Simulation summary

CrTiCN (P4mm), (110) surface, 10.4 Å film; PBEsol+DMFT; largest paramagnetic-state d-shell local moment at long times: 2.455 μB; largest unscreened (instantaneous) d-shell local moment: 2.820 μB
Cu2Ni4Pd (Cm); DFT-PBEsol; magnetization M: 0.31 μB/atom
CsSnFBr2 (P-1), point defect v_Br^{×} (site 1 of 2), 30-atom cell, from the pure elements; DFT (r2SCAN); E_f: 3.09 eV
Mo5Ag (C2/m), (110) facet, 7.7 Å film; hybrid DFT (HSE06) (remark: doubtful: it includes the strain energy of another functional's geometry); surface energy per unit area: 2.84 J m⁻²
wurtzite-derived Mg2SbN3 (Cmc21), (100) surface, 10.3 Å film; hybrid DFT (HSE06); calculated band gap: 2.74 eV
Ta2W3Mo2 (C2/m), Ti substituting for Ta, 1 in 8; DFT (LDA); average DOS within approximately ±0.4 eV of the Fermi level: 0.608 states/eV per atom
Ba2Ag4InSn3 (P-4m2), neutral Sn vacancy (5-fold site), 30-atom cell, from the pure elements; SevenNet-0 (machine-learned potential); E_f: 1.41 eV
HfZrRuRh (F-43m); MACE-MPA-0 (machine-learned potential); lowest zone-center optical phonon frequency (negative if imaginary): 119.5 cm^-1
BaPd2GaSb (P4/nmm); PET-OMAD-S (machine-learned potential); ΔEf: -0.75 eV atom⁻¹
In3Ga5Sb8 (P-4m2), point defect v_In^{×} (site 1 of 2), 32-atom cell; DFT (r2SCAN); mean outward displacement of first-shell atoms from the defect site: -0.403 angstrom; largest displacement magnitude among host-lattice atoms: 0.414 angstrom
Sc2SbTe (P63/mmc), (11-20) facet, 4.1 Å film; hybrid DFT (HSE06) (remark: doubtful: it includes the strain energy of another functional's geometry); surface energy per unit area: 0.62 J m⁻²
Ga3AlN4 (R3m); r2SCAN+D4; V/N: 11.0 Å3/atom
ZrNbNiP (P21/m); r2SCAN+rVV10; average DOS within approximately ±0.2 eV of the Fermi level: 0.735 states/eV per atom
Ag2GeS2Se (Cmc21), (110) facet, 6.0 Å film; DFT-PBEsol; E_vac − E_CBM: 4.24 eV
Rh7Ni2 (P-31m), Pt substituting for Ni, 1 in 6; DFT (r2SCAN); average DOS within approximately ±0.4 eV of the Fermi level: 1.321 states/eV per atom; electron spin polarization in an energy window around EF: -0.57 %; highest spin moment of any atom: 0.990 μB
HgP2 (P-3m1); HSE06+D3(BJ); average DOS within approximately ±0.4 eV of the Fermi level: 0.019 states/eV per atom